Simulation summary

[HSE06] MoIr8, thin (100)-oriented layer, around 8 Å thick, {110} surface in the parent cubic setting, substitutional Pd on the outermost Ir sites (remark: doubtful): density of states within about 0.2 eV of the Fermi energy = 0.788 states/eV per atom
[PBEsol] Au4Sn3 (space group I-43d), Bi_Sn defect, sublattice concentration 1/12: density of states within about 0.4 eV of the Fermi energy = 0.361 states/eV per atom
[PBEsol] InAu3Sn (space group Pmmn), (100) surface, 11.1 Å film: specific surface energy = 0.73 J/m^2
[optB88-vdW] Ca2MgTeS2 (space group Immm): formation energy from the elements = -1.87 eV/atom
[r2SCAN] V7Pt (space group Im-3m), Ni substituting for Pt, 1 in 4: a = 5.955 Å, ⟨d⟩ from the doped site to its 8 NNs = 2.534 Å, relative change in volume per atom = -1.033 %
[MS-PBEl] ZrTiTa2N4 (space group Pmm2), neutral Va_N defect (next to 3 Ta, 1 Ti and 2 Zr), 32-site supercell, all Δμ = 0 relative to the elemental phases (remark: doubtful: it includes the strain energy of another functional's geometry): defect formation energy = 2.54 eV
[optB88-vdW] MgZrCu4 (space group F-43m), neutral Mg-on-Zr antisite, 24-atom cell, from the pure elements (remark: doubtful: it includes the strain energy of another functional's geometry): defect formation energy = -0.11 eV
[WC] As2O3, Ge substituting for As (site 2 of 2) in a sheet, 1 in 8 (remark: doubtful: it includes the strain energy of another functional's geometry): substitution energy E_sub = 0.36 eV
[TM] HgS (mercury sulfide) (space group P4_2/mnm): calculated electronic band gap = 0.00 eV; vs experimental value: HgS (cinnabar (alpha), P3121): band gap = 2.1 eV (direct)
[PBEsol] SiO2 (silica) (space group P6_322), Li_Si defect, sublattice concentration 1/12: substitution energy E_sub = 10.81 eV
[GAM] Mg3AgIn12 (space group P4/mmm), neutral Ag_Mg defect (site 2 of 2), 32-site supercell, all Δμ = 0 relative to the elemental phases (remark: doubtful: it includes the strain energy of another functional's geometry): defect formation energy = 0.06 eV
[r2SCAN] Mg2Ir5CoB2 (space group P4/mbm): density of states within about 0.4 eV of the Fermi energy = 0.404 states/eV per atom, spin polarisation near the Fermi level = -27.16 %, maximum site-projected spin moment = 2.258 μB
[r2SCAN] Pt5SiBi (space group P4/mmm), neutral Pt_Bi defect, periodic cell with 28 atoms: average outward relaxation of the first-neighbor shell around the defect = -0.071 Å, max. displacement of host atoms = 0.082 Å
[PBEsol] Nb2Rh9Zn (space group P4/mmm), neutral Nb_Zn defect, periodic cell with 48 atoms: density of states within about 0.4 eV of the Fermi energy = 0.800 states/eV per atom
[PBEsol] MgTaGe(100) (space group P4/nmm), d_slab = 11.9 Å: electron work function = 4.25 eV
[HSE06+D3(BJ)] TaSnS3Se (space group P3m1), neutral Va_Se defect, 24-site supercell, all Δμ = 0 relative to the elemental phases (remark: doubtful: it includes the strain energy of another functional's geometry): defect formation energy = 2.53 eV
[BEEF-vdW] BaSi2 (space group P4332): calculated HOMO-LUMO gap = 0.104 eV
[PBEsol] FeNbO4 (iron(III) niobate) (space group C2/m), F_O defect (site 2 of 4), sublattice concentration 1/24 (remark: not the ground state): net spin magnetisation per cell = 29 μB, maximum site-projected spin moment = 3.799 μB
[LDA] arsenopyrite-type rhodium diantimonide(001), d_slab = 12.0 Å: electron work function = 4.77 eV
[SCAN+rVV10] Ba5Nb4O15 (space group P-3m1), Mn_Nb defect (3-fold site), sublattice concentration 1/4 (remark: doubtful: the cell isn't fully relaxed): substitution energy E_sub = 5.57 eV
[MACE-MPA-0 (machine-learned potential)] RhCu4Ag4 (space group I4/mmm): Voigt–Reuss–Hill shear modulus = 38.73 GPa, Young's modulus E in the Hill approximation = 104.4 GPa, elastic constant C11 = 185.8 GPa, elastic constant C12 = 58.52 GPa, elastic constant C13 = 98.91 GPa, elastic constant C33 = 146.1 GPa
[PBEsol] Fe2Zr2CSi2(100) (space group C2/m), d_slab = 4.0 Å: density of states within about 0.2 eV of the Fermi energy = 0.885 states/eV per atom
[PBEsol+DMFT] Co2Ni3 (space group I4/mmm): max. long-lived d moment (PM state) = 1.104 μB, largest instantaneous d-shell moment m_inst = 1.698 μB, QP mass enhancement = 2.534
[r2SCAN] Ba2ZrSnO6 (space group Fm-3m), P substituting for O, 1 in 24: net spin magnetisation per cell = 1 μB, maximum site-projected spin moment = 0.411 μB